Simulation summary

B2 RuHf, (110)-oriented surface, 9.2 Å film
functional: PBE
electron work function: 4.42 eV

Co2KSbAs (space group I4mm, No. 107), (100)-oriented surface, 3.8 Å film
functional: PBEsol
electron work function: 4.26 eV